Compound; Space group; System; Method; Remark; Result
CaAl2SiO6; Cc; neutral Ca vacancy, Ca-rich; r²SCAN; -; E_form 10.36 eV
Ba2Sb3; P21/c; (10-1) surface, ending in Sb over 4 Sb; r2SCAN+rVV10; -; mean in-plane tensile surface stress 0.3 N/m
Pd13B2; P-1, No. 2; (-212) facet, Pd13B2-terminated, with Pd13B2 beneath; r²SCAN; -; E_surf 1.66 J m⁻²
Cd4OS3; Pmn21; S on Cd's site, site 2a at 0 0.82 0.45, in the growth that favours it most; r2SCAN with HSE06 band edges; -; "energy of formation for net charge +2 with the electron chemical potential at the VBM 2.21 eV; energy of formation for net charge +1 with the electron chemical potential at the VBM 2.90 eV; energy of formation for net charge 0 with the electron chemical potential at the VBM 3.77 eV; energy of formation for net charge -1 with the electron chemical potential at the VBM 5.84 eV; energy of formation for net charge -2 with the electron chemical potential at the VBM 7.70 eV"
HfTiO4; P-1, No. 2; hafnium-site vacancy (V_Hf); r2SCAN with HSE06 band edges; -; "(+3/+2) thermodynamic transition level above the valence band edge 0.75 eV; (+3/+2) thermodynamic transition level below the conduction band edge 4.17 eV"
Cs3CoBr5; I4/mcm, No. 140; neutral cesium-site vacancy (V_Cs), Cs-rich environment, lattice site 8h, frac. coords 0.16 0.66 0; r2SCAN+U+rVV10; -; E_form 5.21 eV
CaGeO3; I41/a; Ca on Ge's site, site 4b at 0 0.25 0.62, in the growth that favours it most; r2SCAN with HSE06 band edges; further charges may be stable; "energy of formation for net charge -1 with the electron chemical potential at the VBM 5.02 eV; energy of formation for net charge -2 with the electron chemical potential at the VBM 6.72 eV"
Ag2SiTe3; Cc, No. 9; silicon-site vacancy (V_Si); r2SCAN+rVV10 with HSE06 band edges; -; "(0/−1) thermodynamic transition level above the valence band edge 0.35 eV; (0/−1) thermodynamic transition level below the conduction band edge 0.76 eV; (−1/−2) thermodynamic transition level above the valence band edge 0.48 eV; (−1/−2) thermodynamic transition level below the conduction band edge 0.63 eV"
MgZn3O4; Cm; O vacancy, site 2a at 0.31 0 0.3, in the growth that favours it most; r2SCAN with HSE06 band edges; further charges may be stable; formation energy for E_F in the middle of the band gap 0.43 eV
cubic perovskite BaZrO3; -; oxygen-site vacancy (V_O), at the allowed chemical potentials that minimize its formation energy; r2SCAN with HSE06 band edges; further charges may be stable; formation energy for E_F in the middle of the band gap -1.89 eV
AgMg2AlTe4; I-42m, No. 121; magnesium-site vacancy (V_Mg); r2SCAN+rVV10 with HSE06 band edges; further charges may be stable; "number of unpaired electrons in the +2 charge state 0.00; number of unpaired electrons in the +1 charge state 1; number of unpaired electrons in the -1 charge state 1; number of unpaired electrons in the -2 charge state 0.00"
Ni3O4; Cmmm; (111) surface, ending in O over O and 2 Ni, from the bulk band edges; r2SCAN+U; -; conduction band minimum below the vacuum level 5.79 eV
diamond cubic Si; Fd-3m; Au on Si's site next to interstitial Na; HSE; -; "net spin moment at charge -1 1 μ_B; net spin moment at charge -2 0 μ_B"
monoclinic HfO2; P2_1/c, No. 14; lanthanum–scandium defect pair (La_Hf–Sc_Hf); r²SCAN; the host may rearrange around La_Hf–Sc_Hf(0); (0/−2) thermodynamic transition level above the valence band edge 0.55 eV
beta′-Mg9Si5; -; (0001) facet, Mg3Si-terminated, with Si beneath and, on the other side, Si-terminated, with Mg3Si beneath; r²SCAN; -; "mean E_surf 0.98 J m⁻²; average of the principal surface stresses (mean of both faces, tension positive) -0.7 N/m"
CuZn2AlS4; I-42m, No. 121; copper-on-zinc antisite defect (Cu_Zn); HSE; -; "(0/−1) thermodynamic transition level above the valence band edge 0.68 eV; (0/−1) thermodynamic transition level below the conduction band edge 2.40 eV"